First-principles data

Formula, System, Theory, Remark, Stretching force constant between Ti and C (the 3 nearest C) [eV/Å²], Stretching force constant between Ti and Si (the 3 nearest Si) [eV/Å²], Stretching force constant between Ti and C (the 4th to 6th nearest C) [eV/Å²], Stretching force constant between Ti and Si (the 4th to 6th nearest Si) [eV/Å²]
4H-SiC, "interstitial titanium, 4H polytype, charge state +2, spin S = 2/2", DFT-PBEsol, "from a small supercell, whose images affect the defect strongly; the force constants are rough", 9.7, 14.1, 2.7, 6.0